{"compound": "platinum disulfide (PtS2)", "space_group": "No. 164", "system": "+3% [1-100] uniaxial strain", "method": "r2SCAN+rVV10", "remark": "doubtful: it relaxed to a cell whose proportions differ from the given one's by over 8%", "lowest optical phonon frequency at Γ (imaginary shown as negative) [cm^-1]": 292.5}
{"compound": "ordered Cd0.5Zn0.5Se", "space_group": "No. 156", "method": "SevenNet-0 (machine-learned potential)", "lowest optical phonon frequency at Γ (imaginary shown as negative) [cm^-1]": 44.27}
{"compound": "BaSb2", "space_group": "No. 191", "method": "PBE+D3", "lowest optical phonon frequency at Γ (imaginary shown as negative) [cm^-1]": -62.63}
{"compound": "WZ gallium arsenide", "system": "+2.4% [0001] uniaxial strain", "method": "Tersoff (force field)", "lowest optical phonon frequency at Γ (imaginary shown as negative) [cm^-1]": 90.67}
{"compound": "Ru4GeSi3", "space_group": "R3", "system": "+1.2% biaxial strain in the (11-20) plane", "method": "PET-MAD-S 1.6+D3(BJ) (machine-learned potential)", "lowest optical phonon frequency at Γ (imaginary shown as negative) [cm^-1]": 125.2}
{"compound": "ordered W0.5Mo0.5Se2", "space_group": "No. 187", "system": "ε_biax = +1.6% in the (0001) plane, all other strains zero", "method": "rev-vdW-DF2", "lowest optical phonon frequency at Γ (imaginary shown as negative) [cm^-1]": 22.58}
{"compound": "fluorite-type CoSi2", "space_group": "Fm-3m", "system": "+0.8% biaxial strain in the (001) plane", "method": "vdW-DF2", "lowest optical phonon frequency at Γ (imaginary shown as negative) [cm^-1]": 276.4}
{"compound": "TiSnGe2O8", "space_group": "No. 65", "method": "SevenNet-0 (machine-learned potential)", "lowest optical phonon frequency at Γ (imaginary shown as negative) [cm^-1]": 130.1}
{"compound": "ordered AlAs0.5Sb0.5", "space_group": "No. 156", "system": "+1.5% [1-100] uniaxial strain", "method": "PET-OMat-S (machine-learned potential)", "lowest optical phonon frequency at Γ (imaginary shown as negative) [cm^-1]": 58.32}
{"compound": "NbWS4", "space_group": "No. 187", "system": "(0001) in-plane biaxial strain of +1%", "method": "PBE+D3(BJ)", "lowest optical phonon frequency at Γ (imaginary shown as negative) [cm^-1]": 26.84}
{"compound": "PbTiO2Se", "space_group": "No. 25", "method": "SevenNet-0 (machine-learned potential)", "lowest optical phonon frequency at Γ (imaginary shown as negative) [cm^-1]": -86.16}
{"compound": "scandium tantalate (ScTaO4)", "space_group": "No. 115", "method": "GGA-PBEsol", "lowest optical phonon frequency at Γ (imaginary shown as negative) [cm^-1]": -119.4}